DFT results

When cubic PbTiO3 (space group Pm-3m) (started as Pmmm) is calculated with PBE (remark: doubtful: it includes the strain energy of another functional's geometry), the structural energy difference relative to the P4mm form is 28.35 meV per atom. We ran PBEsol on cubic BaTiO3 (started as Pmmm) and found that its structural energy difference relative to the P4mm form is 3.56 meV per atom. We ran TPSS on CuPt-ordered InAs0.5Sb0.5 (space group R3m) (remark: doubtful: it includes the strain energy of another functional's geometry) and found that its structural energy difference relative to the P4mm form is -116.7 meV per atom. When Ba2SnTiO6 (space group P4mm) (started as Pm) is calculated with SevenNet-0 (machine-learned potential), the structural energy difference relative to the P4mm form is 0.00 meV per atom. When BaHfS3 (space group I4/mcm) is calculated with r2SCAN (remark: doubtful: it includes the strain energy of another functional's geometry), the structural energy difference relative to the P4mm form is -21.82 meV per atom. When Pb2HfTiO6 (space group P4mm) (started as Cm) is calculated with r2SCAN, the structural energy difference relative to the P4mm form is 0.00 meV per atom. We ran SevenNet-l3i5 (machine-learned potential) on CuInO2 (space group Pna2_1) and found that its structural energy difference relative to the P4mm form is -171.3 meV per atom. When CuSbSe2 (space group P21/m) is calculated with LDA (remark: doubtful: it includes the strain energy of another functional's geometry), the structural energy difference relative to the P4mm form is -129.3 meV per atom. When Pb2ZrSnO6 (space group R3m) is calculated with SCAN (remark: doubtful: it includes the strain energy of another functional's geometry), the structural energy difference relative to the P4mm form is -17.86 meV per atom. We ran LDA on Ba2ZrTiO6 (space group Fm-3m) (remark: doubtful: it includes the strain energy of another functional's geometry) and found that its structural energy difference relative to the P4mm form is -6.01 meV per atom. When NaBiO2 (space group P21/m) is calculated with PBE, the structural energy difference relative to the P4mm form is -40.10 meV per atom. We ran PBEsol on cubic SrHfO3 (space group Pm-3m) and found that its structural energy difference relative to the P4mm form is 0.21 meV per atom. We ran PBEsol on WTeO6 (space group Fm-3m) and found that its structural energy difference relative to the P4mm form is -9.41 meV per atom. When PdPtGe2 (space group Pmc2_1) is calculated with AM05 (remark: doubtful: it includes the strain energy of another functional's geometry), the structural energy difference relative to the P4mm form is -63.10 meV per atom. When CaTiO3 (space group Amm2) is calculated with WC (remark: doubtful: it includes the strain energy of another functional's geometry), the structural energy difference relative to the P4mm form is 4.69 meV per atom. We ran MACE-MPA-0 (machine-learned potential) on AgIn (space group R-3m) and found that its structural energy difference relative to the P4mm form is 5.22 meV per atom. When Sr2PbTiO6 (space group I4/m) is calculated with PBE (remark: doubtful: it includes the strain energy of another functional's geometry), the structural energy difference relative to the P4mm form is -28.73 meV per atom. We ran PBEsol on cubic SrTiO3 (space group Pm-3m) and found that its structural energy difference relative to the P4mm form is 0.20 meV per atom. We ran MACE-MPA-0 (machine-learned potential) on CaPbNb2O6 (space group Amm2) and found that its structural energy difference relative to the P4mm form is 1.91 meV per atom. We ran BLYP on rhombohedral KNbO3 (space group R3m) (remark: doubtful: it includes the strain energy of another functional's geometry) and found that its structural energy difference relative to the P4mm form is -2.38 meV per atom. When cubic PbZrO3 (space group Pm-3m) (started as Pmmm) is calculated with r2SCAN, the structural energy difference relative to the P4mm form is 50.03 meV per atom. We ran RPBE on NaBiRu2O6 (space group R3) (remark: doubtful: it includes the strain energy of another functional's geometry) and found that its structural energy difference relative to the P4mm form is -34.82 meV per atom.